Computed values

Within r²SCAN, an O atom (bonded to 1 In and 2 Ga; 2.90 Å from the defect) at an O vacancy (charge 0; the missing O was bonded to 1 In, 2 Ga and 1 Zn; nearest metals Ga at 1.6 Å, In at 2.1 Å, Ga at 2.2 Å, Zn at 2.5 Å and Ga at 2.9 Å) in reduced-density amorphous InGaZnO4 (ρ = 4.75 g cm⁻³) (remark: not checked against measurements; a learned potential made the glass; with the core hole its sign may differ) is found to have an initial-state O 1s core-level binding energy shift relative to the O average in the defect-free film of -0.19 eV and an initial-state chemical shift of the O 1s XPS binding energy from the same atom's defect-free value of 0.06 eV.

gaseous Mo(OAc)3⁻ (anion of: tris(acetato)molybdenum) was studied in ωB97M-V//ωB97X-D3(BJ), where its spin multiplicity of the lowest electronic state equals 5.

Within a collision-limit estimate on ωB97M-V//PBE0-D3(BJ), the gas-phase reaction BiMe2Cl → BiMe2 + Cl (remark: not checked against measurements) is found to have a log10 of the upper limit to the high-pressure-limit rate constant (s⁻¹) at 200 °C of -19.8, a log10 of the upper limit to the high-pressure-limit rate constant (s⁻¹) at 300 °C of -13.5 and a log10 of the upper limit to the high-pressure-limit rate constant (s⁻¹) at 400 °C of -9.1.

gaseous TiI3 (name: titanium triiodide) was studied in ωB97X-D3(BJ), where its r(Ti-I) (center to ligand) equals 2.522 angstrom and its angle between two Ti–I bonds equals 120 degrees.

Within PBE0-D3(BJ)/SMD//B3LYP-D4, the splitting of SiF3-OAs(OH)2 (model cluster for arsenic-doped oxide) at its Si–O bond with H3PO4 as the etchant in aqueous medium (associative pathway, 3 additional explicit waters, etchant concentration 1 mol/L) (remark: this method missed its lab check) is found to have a Gibbs energy change ΔG for forming the prereaction complex from the separated reactants at 25 °C of 7.8 kJ/mol, a Gibbs free energy change at 25 °C from the separated reactants to transition state 1 (Si-O bond-forming step) of 23.5 kJ/mol, a Gibbs free energy of the first intermediate (adduct) relative to the separated reactants at 25 °C of 11.4 kJ/mol, a Gibbs energy of the Si–O bond-forming transition state (TS2) at 25 °C measured from the reactants at infinite separation of 39.4 kJ/mol, a Gibbs free energy of the second intermediate (adduct) relative to the separated reactants at 25 °C of 29.5 kJ/mol and a G(INT3, adduct) − G(separated reactants) at 25 °C of 22.8 kJ/mol.

gaseous Si2H4 (name: disilene) was studied in binary-encounter-Bethe (BEB) theory on Hartree-Fock orbitals with an ωB97M-V threshold (remark: not checked against measurements), where its Maxwell-averaged electron ionisation rate coefficient ⟨σv⟩ at Te = 2 eV equals 8.7e-16 m³/s, its Maxwell-averaged electron ionisation rate coefficient ⟨σv⟩ at Te = 3 eV equals 4.7e-15 m³/s, its Maxwell-averaged electron ionisation rate coefficient ⟨σv⟩ at Te = 5 eV equals 2.2e-14 m³/s and its Maxwell-averaged electron ionisation rate coefficient ⟨σv⟩ at Te = 10 eV equals 8.5e-14 m³/s.

Yb-doped m-ZrO2 (P21/c), 12.5 cat% Yb, with 3.12% compensating O vacancies (stress-free, Zr28Yb4O62 SQS supercell, one configuration) was studied in r²SCAN+rVV10 (remark: not checked against measurements), where its bulk modulus (Voigt–Reuss–Hill average) equals 165 GPa and its shear modulus (Voigt–Reuss–Hill average) equals 87 GPa.

The reaction Si-C + NH3 → Si-NH2 + H-C of one molecule with one Si-C bond in hybrid organosilica glass (SiCOH) with CH2 substituted for one in four bridging oxygens (simulation cell Si32C16O48H32) (a single 1.84 Å bond, picked for its low product energy, between the attacked Si (bound to 3 O, 1 C) and the leaving C (bound to 2 H, 2 Si, angles to the bond 106°, 111°, 117°)) was studied in PBE0-D3(BJ) on r²SCAN+rVV10 geometries (remark: not checked against measurements; the glass is a bond-switching model), where its energy of the pre-reaction complex relative to the gas-phase molecule and the bare glass equals -0.47 eV.

the aqueous conversion of [Fe(C2H4NO2)(OH)(H2O)3]⁺ (octahedral, sextet, ligand bound by 1 amine N and 1 carboxyl O) to [Fe(C2H5NO2)(OH)2(H2O)3]⁺ (octahedral, sextet, ligand bound by 1 carboxyl O, protonated at amine N) (balanced by liquid water; ligand, in any protonation state: glycinate) was studied in ωB97M-V/SMD//B3LYP-D4 with 12 explicit outer waters and a learned potential's vibrations (remark: not checked against measurements; unsure by about 10 kJ/mol), where its ΔG° at 25 °C equals 22.0 kJ/mol.

Within GGA-PBEsol, Al0.75Sc0.25N in the layered hexagonal phase constrained flat, with anion-site O at 12.5% and compensating cation vacancies at 4.17% of cation sites (stress-free, Al34Sc12N42O6 SQS supercell, one configuration) (remark: not checked against measurements) is found to have a relative energy with respect to the wurtzite phase of 78.7 meV per formula unit.

a free-standing (010) film of 8 cation layers cut from polar orthorhombic (Pca21) HfO2 (polar axis c, in-plane lattice relaxed, with areas as cut, bare) was studied in r²SCAN+rVV10 (remark: this method missed its lab check), where its Δd_1,2/d_bulk (cation layers counted from the surface, average of both surfaces) equals -3.4 %, its Δd_2,3/d_bulk (cation layers counted from the surface, average of both surfaces) equals 0.2 %, its Δd_3,4/d_bulk (cation layers counted from the surface, average of both surfaces) equals -0.4 % and its Δd_4,5/d_bulk (cation layers counted from the surface, average of both surfaces) equals 0.1 %.

dissociative electron ionization of gaseous Sn(OAc) to rearranged OAc⁺ + Sn + 2e⁻ was studied in CCSD(T)//ωB97X-D3(BJ) (remark: not checked against measurements; an atom's spin-orbit lowering may be too small), where its Eth (thermochemical, 0 K) equals 11.74 eV.

the reaction Ir(acac)(CO)2* → Ir(acac)(CO)* + CO* on Ir(211) (acac: acetylacetonate) was studied in harmonic transition-state theory on optB88-vdW//rev-vdW-DF2 (remark: the same calculation in rev-vdW-DF2 missed its lab check on barriers), where its lg(k_fwd/s⁻¹) at 200 °C equals 12.7, its lg(k_fwd/s⁻¹) at 300 °C equals 12.7, its lg(k_fwd/s⁻¹) at 400 °C equals 12.7, its common logarithm of the rate constant of the back reaction in s⁻¹ per site, at 300 °C and unit coverages equals 8.0 and its log10 of the reaction probability per gas-surface collision at 300 °C equals 0.0.

Within DD-PBE0 on HSE06 geometries, In on Si's site next to Zn on Si's site in diamond cubic Si [Fd-3m] (charge 0, spin 1/2, about Cs symmetry, nucleus: Si with 3 Si at 2.33 to 2.37 Å and 1 Zn at 2.38 Å, with the most spin, mean of 2 alike) (remark: the cell is far too small for this state; the isotropic part lacks core polarization) is found to have an isotropic part of the ²⁹Si hyperfine tensor of -26.9 MHz and an anisotropic part b of the silicon-29 hyperfine interaction (where A∥ = a + 2b) of -12.9 MHz.

Within r²SCAN-D4//ωB97X-D3(BJ), the gas-phase reaction e + SeOF3 → SeOF2 + F⁺ + 2e (remark: not checked against measurements) is found to have an Eth (thermochemical, 0 K) of 18.68 eV.

Within ωB97M-V//ωB97X-D3(BJ), Cl loss from GeHFCl2⁺ to give GeHFCl⁺ in the gas phase (remark: not checked against measurements) is found to have an energy change on dissociation at 0 K of 1.11 eV.